Simulation summary

With r²SCAN+rVV10, we obtain for AuSb4P5 [P-3m1] a magnetization M of 0.00 μB per atom.
With r²SCAN, we obtain for Mg3B2N4 [Ibam] a magnetization M of 0.00 μB per atom.
With r²SCAN+rVV10, we obtain for Pt2SnVSe6 [Pmn21] (remark: the magnetic order is undecided) a magnetization M of 0.13 μB per atom.
Calculations on HfGeTe3 [Pnma] with r²SCAN+rVV10 yield a magnetization M of 0.00 μB per atom.